First-principles data

| Crystal | System | Method | Computed smallest direct gap [eV] |
|---|---|---|---|
| K2NiF4-type Ba2ZrO4 | (100) facet, slab thickness = 10.4 Å | r²SCAN+D3(BJ)-ATM | 3.308 |